Ta3NbCr4B8 (space group Cm)
functional: r2SCAN
mean bond length at the Nb site for 7-fold coordination: 2.342 Å
mean bond length at the Ta site for 7-fold coordination: 2.342 Å